First-principles data

r²SCAN+rVV10//rev-vdW-DF2 gives Al(N(CH3)2)Cl2* on Al/Sc-terminated Al3Sc(111) (remark: the same calculation in rev-vdW-DF2 missed its lab check) an adsorption energy (negative if bound) of -2.13 eV and a formation energy (against Al(s), CH4(g), NH3(g), HCl(g) and H2(g)) of -2.50 eV.

ωB97M-V//r²SCAN+rVV10 predicts that SiMe3(NMe2) adsorbed on Si0.5Ge0.5(100), with OH on each dimer's Si and H on its Ge, on alternate sides of the row (coverage 0.82 per nm², intact) (remark: not checked against measurements; one random arrangement of the alloy) has an adsorption energy (negative if bound) of -0.83 eV.

RPBE-D3//r²SCAN+rVV10 predicts that hydroxylated monoclinic HfO2(-111) (2.3 terminal OH and 2.3 bridging OH per nm²) with adsorbed Co(CO)3(NO) (0.76 intact molecules per nm²) (remark: not checked against measurements; a bond of the surface opens) has an adsorption energy (negative if bound) of -0.17 eV.

ωB97M-V//r²SCAN+rVV10 gives Si(100)-(2×1) with one H on each dimer atom, with adsorbed AlMe2Cl (0.85 intact molecules per nm²) (remark: not checked against measurements; counts from the monomer, though the vapour can be largely dimers) an adsorption energy (negative if bound) of -0.66 eV.

rev-vdW-DF2//r²SCAN+rVV10 gives Mo(CO)6 on 4H-polytype SiC(0001) whose top Si atoms each carry one OH (1.02 intact molecules per nm²) (remark: not checked against measurements; an idealized termination) an adsorption energy (negative if bound) of -0.32 eV.

optB88-vdW//rev-vdW-DF2 predicts that IrH(PF3)4 adsorbed on Ir(111) with an O precoverage of 5.0 nm⁻² (1.61 nm² surface supercell) (remark: the same calculation in rev-vdW-DF2 missed its lab check on clean surfaces) has an adsorption energy (negative if bound) of -0.95 eV.

r²SCAN+rVV10//rev-vdW-DF2 gives adsorbed Al(CH3)3 on Mo(110) with preadsorbed CH3 at 3.6 per nm² (1.12 nm² surface supercell) (remark: the same calculation in rev-vdW-DF2 missed its lab check on clean surfaces) an adsorption energy (negative if bound) of -1.82 eV.

r²SCAN+rVV10 predicts that MeOH adsorbed on GaN(0001), with NH2 on three in four of the top Ga atoms and NH3 on the rest (coverage 0.95 per nm², intact) (remark: not checked against measurements; the slab has an unscreened polarization field) has an adsorption energy (negative if bound) of -0.44 eV.

HSE06-D3//r²SCAN+rVV10 gives PH3 on the Ge(100)-(2×1):Cl surface, one Cl on every dimer atom (0.78 intact molecules per nm²) (remark: not checked against measurements) an adsorption energy (negative if bound) of -0.19 eV.

rev-vdW-DF2 gives CO adsorbed on the bare (0001) facet of Ru (0.99 intact molecules per nm²) (remark: the same calculation in r2SCAN+rVV10 missed its lab check) an adsorption energy (negative if bound) of -2.03 eV.

ωB97M-V//r²SCAN+rVV10 predicts that SiMe3(OEt) adsorbed on amorphous Al2O3 with 7.2 OH per nm² (0.90 intact molecules per nm²) (remark: not checked against measurements; one small patch, and a learned potential made the glass; the surface is metastable, as it has a lower form) has an adsorption energy (negative if bound) of -1.31 eV.

ωB97M-V//r²SCAN+rVV10 gives SiMe2(NMe2)2 adsorbed on dried amorphous SiO2, with strained, exposed Si and 1.4 free OH per nm² (0.69 intact molecules per nm²) (remark: the same calculation in r2SCAN+rVV10 missed its lab check; one small patch, and a learned potential made the glass; the surface is metastable, as it has a lower form) an adsorption energy (negative if bound) of -1.97 eV.

ωB97M-V//r²SCAN+rVV10 predicts that NH3 adsorbed on fluorinated bixbyite Y2O3(111) with 9.3 F per nm² (0.52 intact molecules per nm²) (remark: not checked against measurements; one of several forms of this termination) has an adsorption energy (negative if bound) of -0.99 eV.

r²SCAN+rVV10 in VASP gives Pt(MeCp)Me3 adsorbed on bare bixbyite In2O3(111) (coverage 0.56 per nm², intact) (remark: not checked against measurements) an adsorption energy (negative if bound) of -1.30 eV.

rev-vdW-DF2 predicts that Cr(CO)6 adsorbed on the bare (111) facet of Rh (1.01 intact molecules per nm²) (remark: the same calculation in r2SCAN+rVV10 missed its lab check; at best metastable, as a reacted form is lower in r2SCAN+rVV10) has an adsorption energy (negative if bound) of -0.36 eV.

RPBE-D3//r²SCAN+rVV10 predicts that Zr(NMe2)4 adsorbed on bare rutile SnO2(110) (0.78 intact molecules per nm²) (remark: not checked against measurements; its spin isn't that in which it was relaxed; the gap nearly closes, so it's sensitive to the cell and method; depends on the slab's thickness) has an adsorption energy (negative if bound) of -3.38 eV.

rev-vdW-DF2 predicts that EtOH adsorbed on TiN(111), with a full layer of NH in the places of the next N (1.08 intact molecules per nm²) (remark: not checked against measurements; an idealized termination) has an adsorption energy (negative if bound) of -0.40 eV.

RPA@PBEsol//r²SCAN+rVV10 predicts that WF6 on a β-Si3N4(0001) substrate with NH2 and NH areal densities of 6.0 and 6.0 nm⁻², respectively (0.67 intact molecules per nm²) (remark: not checked against measurements) has an adsorption energy (negative if bound) of -0.83 eV.

HSE06-D3//r²SCAN+rVV10 gives H2O adsorbed on hydroxylated MgO(111), with 13.1 bridging OH per nm² (1.09 intact molecules per nm²) (remark: not checked against measurements) an adsorption energy (negative if bound) of -0.49 eV.

rev-vdW-DF2 predicts that Al(N(CH3)2)2(Me-amd) adsorbed on Al-terminated θ-CuAl2(001) (Me-amd: N,N'-dimethylacetamidinate) (remark: this method missed its lab check) has an adsorption energy (negative if bound) of -2.57 eV and a formation energy (against Al(s), CH4(g), NH3(g) and H2(g)) of 4.14 eV.

rev-vdW-DF2 predicts that Al(CH3CH(CH2)CH3)3 adsorbed on Al/Ni-terminated NiAl(110) precovered with 1.8 (Cp) per nm² (1.64 nm² surface supercell) (remark: this method missed its lab check on clean surfaces; an adsorbed state may be short-lived) has an adsorption energy (negative if bound) of -1.06 eV.

r²SCAN+rVV10//rev-vdW-DF2 predicts that EtCpH adsorbed on Al/Ir-terminated IrAl(110) (EtCpH: 1-ethylcyclopentadiene) (remark: the same calculation in rev-vdW-DF2 missed its lab check) has an adsorption energy (negative if bound) of -2.45 eV and a formation energy (against CH4(g) and H2(g)) of 5.57 eV.

rev-vdW-DF2//r²SCAN+rVV10 predicts that O2 on the (100)-(2×1) face of diamond with one H per dimer atom (0.99 intact molecules per nm²) (remark: not checked against measurements) has an adsorption energy (negative if bound) of -0.09 eV.

RPBE//rev-vdW-DF2 predicts that SiF2/PtSi(011), Si-terminated, axes b < a < c (remark: the same calculation in rev-vdW-DF2 missed its lab check) has an adsorption energy (negative if bound) of -1.45 eV and a formation energy (against HF(g), SiH4(g) and H2(g)) of -2.34 eV.